hybrid DFT (HSE06) run on AlPd2Cu in #225 finished: calculated Eg = 0.00 eV